DFT results

crystal	symmetry	case	theory	remark	result	experiment
Al3Si11C10N4	P-4m2	-	PBEsol	-	density 3.27 g/cc; signed distance to the hull of all other phases (positive above) 42 meV per atom; electronic density of states at the Fermi level N(EF) 0.06 per eV per atom	-
GaCaGeN3	Cc	substitutional Cu impurity at the Ga site (Cu_Ga)	r2SCAN, against HSE06's band edges	-	donor energy level below the bottom of the conduction band 3.04 eV; acceptor transition level relative to the valence band maximum 1.57 eV; depth of the deepest energy level introduced by copper 1.57 eV	-
Sr5Ge3	I4/mcm	(102) facet	r2SCAN	-	surface energy σ 0.66 J/m2	-
TiGe2NbO6	P1	-	r2SCAN	-	V/N 15.0 Å³ per atom	-
Ga12La5Ba3	P-6m2	-	r2SCAN+rVV10	-	heat of formation -0.71 eV per atom	-
PbInPdRhBa	P4/nmm	(112) facet	r2SCAN	-	E_vac − EF 3.58 eV	-
CaFeHfSb2P6O24	R3	-	r2SCAN+U	-	elastic shear modulus 44 GPa; Young modulus 107 GPa	-
hexagonal BaTiO3	P63/mmc	-	HSE06	-	calculated bandgap 3.32 eV	BaTiO3 (tetragonal, P4mm): band gap 3.2 eV
VAg3S4	P-43m	-	r2SCAN+rVV10	-	heat of formation -0.44 eV per atom	-
V2Sr2AsO3	P2/c	-	r2SCAN	the magnetic order is undecided	net magnetic moment μ 0.00 μ_B/atom	-
NaCu3Hf2O6	C2/m	-	r2SCAN, over all directions	-	conduction-band effective mass 0.73 m0	-
Ba2GeTe4	P21/m	-	r2SCAN+rVV10	-	calculated bandgap 0.72 eV	-
CsZnIn2As3	P42/mmc	-	r2SCAN+rVV10	-	V/N 28.6 Å³ per atom	-
Ba13Ra3O16	Im-3m	-	r2SCAN	-	net magnetic moment μ 0.00 μ_B/atom	-
Hf4Zn2N3	P-3m1	-	r2SCAN	-	V/N 13.8 Å³ per atom	-
BiLi7S2	I41md	neutral S vacancy (V_S)	r2SCAN+rVV10	-	net moment change per monovacancy (ΔM_vac) 0.00 μ_B	-